Within HSE, H interstitial in amorphous In-Ti-O (In:Ti = 5:1) (155-atom model no. 1) (remark: a learned potential made the glass; the activation energy is too high, to judge by measurements on In-Ga-Zn oxides; the highest saddle's energy is only estimated) is found to have a long-range migration barrier from the deepest site (charge +1) of 1.50 eV.
Within r²SCAN, hydrogen interstitial defect in amorphous In-Sn-Zn oxide of metal composition In:Sn:Zn = 4:1:1 (150-atom model no. 4) (remark: a learned potential made the glass; the activation energy is too high, to judge by measurements on In-Ga-Zn oxides) is found to have a long-range migration barrier from the deepest site (charge +1) of 1.22 eV.
Within DD-PBE0, interstitial H in amorphous In-Ga-Sn oxide (In:Ga:Sn = 4:1:1) (155-atom sample no. 3) (remark: a learned potential made the glass; the activation energy is too high, to judge by measurements on In-Ga-Zn oxides; the highest saddle's energy is only estimated) is found to have a long-range migration barrier from the deepest site (charge +1) of 1.32 eV.
H interstitial in amorphous In-Si-O (In:Si = 14:1) (152-atom model no. 2) was studied in DD-PBE0 (remark: a learned potential made the glass; the activation energy is too high, to judge by measurements on In-Ga-Zn oxides), where its long-range migration barrier from the deepest site (charge +1) equals 1.28 eV.